First-principles data

Task: estimate the PBE result for the (110) surface of YAlSi (space group Cmcm) (3.7 Å film).
Answer: workfunction 3.18 eV

Task: estimate the PET-OMat-S+D3(BJ) (machine-learned potential) result for a neutral Se-site vacancy (V_Se) in tetradymite-type Sb₂SeTe₂ (referenced to the elemental phases, 35 atoms per supercell, biaxial ε_∥ = +2% in (0001)).
Answer: energy of formation 1.93 eV

Task: estimate the PBE result for an Al dopant on a Si site (Al_Si) in Si₂GeSn (space group P-4m2, no. 115) (1/16 substitution) (remark: doubtful).
Answer: substitution energy 0.13 eV

Q: What does WC give for a Sb dopant on a Se site (Sb_Se) (site 2 of 2) in Sr₂SeS (space group P4/nmm, no. 129) (with 25% antimony) (remark: doubtful)?
A: The net magnetic moment of the simulation cell (spin only) is 0.238 μB and the largest on-site spin moment is 0.086 μB.

Task: estimate the HSE06@PBE result for a (110)-oriented SnSiO₄ surface (space group I4₁/amd, no. 141) (film 4.6 angstroms in thickness).
Answer: theoretical E_g^dir 3.237 eV

Task: estimate the r2SCAN result for the (010) surface plane of barium zinc fluoride (BaZnF₄) (space group Cmc2₁, no. 36) (film 7.3 angstroms in thickness).
Answer: ionisation energy 7.63 eV

Q: What does LDA give for the (001) surface of β-ZrSi (space group Cmcm) (13.1 Å film)?
A: The workfunction is 3.89 eV.

Task: estimate the HSE06 result for the (10-10) surface of alpha-NaS (space group P-62m) (4.4 Å film).
Answer: ionisation energy 4.17 eV

Q: What does GLLB-SC give for Cd₄Mg₂Zn₂Se₃Te₅ (space group Pm, no. 6)?
A: The reciprocal of the direction-averaged inverse hole effective mass is 0.313 m_e.

Q: What does HSE06@PBE give for a sheet of 3R-WS2 (space group R3m) (2 layers) (remark: doubtful)?
A: The EA is 3.51 eV.

Q: What does PBE give for Ge substituting for Al (site 3 of 3) in CoAg2Al3 (space group P3m1) (1 in 12)?
A: The a is 2.893 Å, the c-axis length is 12.83 Å, the ⟨d_NN⟩ (dopant site, 3-fold coordination) is 2.408 Å and the relative change in mean atomic volume is 0.397 %.

Q: What does PBEsol give for the (010) surface of CoNiCu (space group Imm2) (7.2 Å film) (remark: doubtful: it includes the strain energy of another functional's geometry)?
A: The surface energy is 2.79 J/m2.